Calculations on MnICl [Pmm2] with r²SCAN+U yield a ΔHf of -1.17 eV atom⁻¹.
With DFT-PBE, we obtain for SrCa(O2)3 [Pm-3] a ΔHf of -1.38 eV atom⁻¹.
With DFT-PBEsol, we obtain for fluorite-type PtGa2 [Fm-3m] a ΔHf of -0.58 eV atom⁻¹.
With DFT-r2SCAN, we obtain for Y2Te3 (diyttrium tritelluride) [P-4m2] a ΔHf of -1.63 eV atom⁻¹.
Calculations on PaCuSi [P63/mmc] with DFT-r2SCAN yield a ΔHf of -0.47 eV atom⁻¹.
With DFT-r2SCAN, we obtain for YAgO2 [P6_3/mmc] a ΔHf of -2.49 eV atom⁻¹.
Calculations on La2TeI4 [P2_1/m] with r²SCAN+D4 yield a ΔHf of -1.78 eV atom⁻¹.
When BeF2 (Fd-3m) is measured, the formation enthalpy is -242 kcal/mol (β-cristobalite type, 298 K). Calculations on BeF2 (beryllium difluoride) [Fd-3m] with DFT-HSE06 yield a ΔHf of -3.41 eV atom⁻¹.